Calculated properties

Crystal	Symmetry	Case	Functional	Remark	Result
hexagonal MoS2 (0001)/MnO2 (110) heterointerface	-	-	r2SCAN+rVV10 with HSE06 band edges	-	valence band offset Ev(MoS2) − Ev(MnO2) 1.11 eV; conduction band offset Ec(MoS2) − Ec(MnO2) 0.779 eV
KCl (100)/CuAlTe2 (001) heterointerface, lattice match 3	-	-	r2SCAN+rVV10 with HSE06 band edges	-	valence band offset Ev(KCl) − Ev(CuAlTe2) -1.25 eV; conduction band offset Ec(KCl) − Ec(CuAlTe2) 3.23 eV
CuV5B6	Amm2, #38	partner: MgO(001), face: (0 0 1)	r2SCAN	-	adhesion energy per unit area on MgO(001) from r2SCAN DFT 2.49 J/m^2; wetting ratio on MgO(001) (r2SCAN) 0.44
Er3Si5/ZnS (110)	-	-	r2SCAN	-	interface energy 0.0826 J/m^2
WTiB3	Cmcm, #63	-	r2SCAN	-	bulk modulus B0 306 GPa
PtTeS/WSSe bilayer	-	-	r2SCAN+rVV10	unreliable, as it has next to no gap	areal binding energy 16.8 meV Å⁻²; vdW gap width 3.39 Å; interfacial dipole step ΔV 0.318 eV
LuPd (100)/LiBr (100)	-	-	r2SCAN+rVV10	this method failed a lab check: work of separation	work of separation W_sep 0.533 J/m^2
cubic ZnS (110)/Ge2Sb2Te5 (0001)	-	-	r2SCAN+rVV10	-	work of separation W_sep 0.268 J/m^2; shortest film–substrate distance 3.43 Å; interface dipole barrier 0.269 eV
GdAlO3 (100) covered by SiTe2 (01-11)	-	-	r2SCAN+rVV10 with HSE06 band edges	this method failed a lab check: a barrier's change between two metals on one substrate; 4f levels left out	Ec − EF at the interface 3.67 eV; EF − Ev at the interface 3.16 eV
cubic CdS (110)/InN (11-20) heterointerface	-	-	r2SCAN+rVV10 with HSE06 band edges	-	valence band offset Ev(CdS) − Ev(InN) -0.247 eV; conduction band offset Ec(CdS) − Ec(InN) 1.18 eV
NaMgF3 (001)/Sr3P2O8 (01-12) heterointerface	-	-	r2SCAN+rVV10 with HSE06 band edges	-	valence band offset Ev(NaMgF3) − Ev(Sr3P2O8) -2.18 eV; conduction band offset Ec(NaMgF3) − Ec(Sr3P2O8) -0.108 eV
Hf2BiYO8	P2, #3	-	PBEsol	-	average volume per atom 12.8 Å^3/atom
Au on Si(001)	-	-	r2SCAN	-	interface energy 0.428 J/m^2
WTe2/MoTe2 bilayer	-	-	r2SCAN+rVV10 with HSE06 band edges	-	conduction band offset Ec(WTe2) − Ec(MoTe2) 0.0901 eV
Na2Te (110)/InGaZnO4 (11-20)	-	-	r2SCAN+rVV10	-	work of separation W_sep 0.758 J/m^2; shortest film–substrate distance 2.21 Å; interface dipole barrier -0.668 eV
MoTeS/MoS2 bilayer	-	-	HSE06 with r2SCAN's spin-orbit shift	-	calculated bandgap of MoS2 2.07 eV; calculated bandgap of MoTeS 1.49 eV
Os2TaMg	Fm-3m, #225	-	r2SCAN	-	bulk modulus B0 245 GPa
Li3Sb (110) covered by Cu (111), lattice match 2	-	-	r2SCAN+rVV10 with HSE06 band edges	this method failed a lab check: a barrier's change between two metals on one substrate	Ec − EF at the interface 0.359 eV; EF − Ev at the interface 0.670 eV
polar orthorhombic ZrO2 (100)/KCl (100)	-	-	r2SCAN+rVV10	-	work of separation W_sep 0.311 J/m^2; shortest film–substrate distance 2.63 Å; interface dipole barrier 0.728 eV
PtSeTe/MoSSe bilayer	-	-	r2SCAN+rVV10	-	areal binding energy 15.9 meV Å⁻²; vdW gap width 3.70 Å; interfacial dipole step ΔV -0.0505 eV
Ca deposited on HfO2	-	-	r2SCAN	a learned potential made the glass	work function of the separated electrode 2.87 eV
Pnma SrSnO3(001) on Imma MgB7(010)	-	-	r2SCAN+rVV10 with HSE06 band edges	-	valence band offset Ev(SrSnO3) − Ev(MgB7) -2.83 eV; conduction band offset Ec(SrSnO3) − Ec(MgB7) -1.41 eV
Fm-3m Li2Se(111) on I-42d SiO2(110)	-	-	r2SCAN+rVV10 with HSE06 band edges	-	valence band offset Ev(Li2Se) − Ev(SiO2) 3.59 eV; conduction band offset Ec(Li2Se) − Ec(SiO2) -0.557 eV
Zr3P	P42/n	(111) surface	r2SCAN	-	work function Φ 3.59 eV